{"formula": "MgFe2PdO6", "sg": "R3, no. 146", "xc": "r²SCAN+U", "density [g/cm³]": 5.45, "energy above competing phases [meV/atom]": 30}
{"formula": "CsCuSe3", "sg": "C2/c, no. 15", "xc": "r²SCAN+rVV10", "density [g/cm³]": 5.02, "energy above competing phases [meV/atom]": 46, "cohesive energy [eV/atom]": 3.17}
{"formula": "Al(OH)3 (aluminum hydroxide)", "sg": "R-3c, no. 167", "experimental value": "Al(OH)3 (P21/c): cohesive energy = 716.42 kcal/mol (enthalpy of atomisation at 298.15 K); Al(OH)3 (phase not stated): density = 2.42 g/cm³ (298 K, monoclinic)", "xc": "r²SCAN+rVV10", "density [g/cm³]": 2.54, "cohesive energy [eV/atom]": 4.60}
{"formula": "TlLuS2", "sg": "R-3m, no. 166", "xc": "DFT (r2SCAN)", "density [g/cm³]": 7.35, "energy above competing phases [meV/atom]": -36, "cohesive energy [eV/atom]": 4.76}
{"formula": "La3FeO5", "sg": "C2/m", "xc": "r²SCAN+U", "density [g/cm³]": 5.83, "energy above competing phases [meV/atom]": 199, "states at Fermi level [per eV per atom]": 0.02}
{"formula": "Fe3Ir4Al", "sg": "P4/mmm, no. 123", "xc": "DFT (r2SCAN)", "density [g/cm³]": 14.87, "energy above competing phases [meV/atom]": 10, "cohesive energy [eV/atom]": 6.17, "states at Fermi level [per eV per atom]": 0.24}
{"formula": "NbMnAs", "sg": "P-62m, no. 189", "xc": "DFT (r2SCAN)", "density [g/cm³]": 8.14, "energy above competing phases [meV/atom]": 9, "cohesive energy [eV/atom]": 4.70, "states at Fermi level [per eV per atom]": 0.47}
{"formula": "Y2Cu5Be12", "sg": "Cm", "xc": "DFT (PBE)", "density [g/cm³]": 4.72, "energy above competing phases [meV/atom]": 36, "cohesive energy [eV/atom]": 3.88, "states at Fermi level [per eV per atom]": 0.27}
{"formula": "Ag2MgO4", "sg": "I41/a", "xc": "DFT (r2SCAN)", "density [g/cm³]": 6.33, "cohesive energy [eV/atom]": 3.54}
{"formula": "CsLi2AsS4", "sg": "I-42m", "xc": "DFT (r2SCAN)", "density [g/cm³]": 2.86, "energy above competing phases [meV/atom]": 49, "cohesive energy [eV/atom]": 3.27}
{"formula": "Rb2SnO2F2", "sg": "I4/mmm, no. 139", "xc": "DFT (r2SCAN)", "density [g/cm³]": 5.07, "energy above competing phases [meV/atom]": 76, "cohesive energy [eV/atom]": 4.11}
{"formula": "CaCuSi", "sg": "Imm2, no. 44", "xc": "DFT (r2SCAN)", "density [g/cm³]": 4.00, "energy above competing phases [meV/atom]": 10, "cohesive energy [eV/atom]": 3.97, "states at Fermi level [per eV per atom]": 0.31}
{"formula": "vacancy-ordered double perovskite cesium hexachlorotitanate", "experimental value": "density = 3.28 g/cm³ (298 K)", "xc": "DFT (r2SCAN)", "density [g/cm³]": 3.16, "energy above competing phases [meV/atom]": -137, "cohesive energy [eV/atom]": 3.70}
{"formula": "Ti4SnC2S", "sg": "P-6m2, no. 187", "xc": "DFT (r2SCAN)", "density [g/cm³]": 5.56, "energy above competing phases [meV/atom]": -1, "cohesive energy [eV/atom]": 6.14, "states at Fermi level [per eV per atom]": 0.45}
{"formula": "rock-salt silver iodide", "case": "without spin polarization", "experimental value": "AgI (cubic): density = 5.67 g/cm³; AgI (phase not stated): cohesive energy = 109 kcal/mol (four-coordinate structure)", "xc": "r²SCAN+rVV10", "density [g/cm³]": 6.97, "cohesive energy [eV/atom]": 2.57}
{"formula": "CsAu3O2", "sg": "P-3m1, no. 164", "xc": "r²SCAN+rVV10", "density [g/cm³]": 8.83, "energy above competing phases [meV/atom]": 183, "cohesive energy [eV/atom]": 3.41}
{"formula": "VS", "sg": "Pnma", "case": "no spin", "experimental value": "VS (phase not stated): density = 4.89 g/cm³", "xc": "r²SCAN+rVV10", "density [g/cm³]": 5.15, "cohesive energy [eV/atom]": 5.09, "states at Fermi level [per eV per atom]": 0.887}
{"formula": "Mn3PbN", "sg": "Pm-3m", "xc": "DFT (r2SCAN)", "density [g/cm³]": 8.76, "energy above competing phases [meV/atom]": 86, "cohesive energy [eV/atom]": 3.68, "states at Fermi level [per eV per atom]": 0.44}
{"formula": "tavorite-type lithium iron fluorosulfate", "experimental value": "density = 3.23 g/cm³ (triclinic)", "xc": "r²SCAN+U", "density [g/cm³]": 3.23, "energy above competing phases [meV/atom]": 9}
{"formula": "Er3Rh5Zn2", "sg": "R-3m, no. 166", "xc": "DFT (r2SCAN)", "density [g/cm³]": 11.40, "energy above competing phases [meV/atom]": 34, "states at Fermi level [per eV per atom]": 0.22}
{"formula": "MnVO3", "sg": "Cc", "xc": "DFT (r2SCAN)", "density [g/cm³]": 5.02, "cohesive energy [eV/atom]": 5.64, "states at Fermi level [per eV per atom]": 0.144}
{"formula": "Ba4(Se2)(HF2)2F4", "sg": "P-1, no. 2", "xc": "r²SCAN+rVV10", "density [g/cm³]": 4.71, "energy above competing phases [meV/atom]": 48, "cohesive energy [eV/atom]": 4.75}
{"formula": "FeGe2S5", "sg": "C222_1, no. 20", "xc": "DFT (r2SCAN)", "density [g/cm³]": 3.39, "energy above competing phases [meV/atom]": 28, "cohesive energy [eV/atom]": 3.81}
{"formula": "Pt2ThO6", "sg": "P21/m", "xc": "r²SCAN+rVV10", "density [g/cm³]": 10.44, "energy above competing phases [meV/atom]": 134, "cohesive energy [eV/atom]": 5.70}